Computed values

Ta₂PdSb₃ (P4̄m2, No. 115) | PBEsol+DMFT | largest lasting moment of a d shell in the paramagnet: 0.020 μB | largest instantaneous moment of a d shell: 0.767 μB | mass enhancement of the quasiparticles: 1.006
Fe₇Co (R3̄m, No. 166) | PBEsol+DMFT | largest lasting moment of a d shell in the paramagnet: 2.113 μB | largest instantaneous moment of a d shell: 2.517 μB
Ba4CoCuO6 (C2/m) | PBEsol+DMFT | largest lasting moment of a d shell in the paramagnet: 2.061 μB | largest instantaneous moment of a d shell: 2.255 μB
Hf₂Ti₂C (P3̄m1, No. 164), in the unit cell of Hf₂Ti₂O | PBEsol+DMFT | largest lasting moment of a d shell in the paramagnet: 0.156 μB | largest instantaneous moment of a d shell: 1.683 μB | mass enhancement of the quasiparticles: 1.165
PbMnBr₂I₂ (C2/m, No. 12) | PBEsol+DMFT | largest lasting moment of a d shell in the paramagnet: 4.877 μB | largest instantaneous moment of a d shell: 4.889 μB
ScTiMn4 (F-43m), -1% biaxial strain in the (111) plane | PBEsol+DMFT | largest lasting moment of a d shell in the paramagnet: 0.669 μB | largest instantaneous moment of a d shell: 2.124 μB | mass enhancement of the quasiparticles: 1.610
Ta2NbWRu2 (Cmmm), at 20 GPa | PBEsol+DMFT | largest lasting moment of a d shell in the paramagnet: 0.074 μB | largest instantaneous moment of a d shell: 1.703 μB | mass enhancement of the quasiparticles: 1.087
HfNbC2 (R-3m), +2% biaxial strain in the (11-20) plane | PBEsol+DMFT | largest lasting moment of a d shell in the paramagnet: 0.086 μB | largest instantaneous moment of a d shell: 1.647 μB | mass enhancement of the quasiparticles: 1.040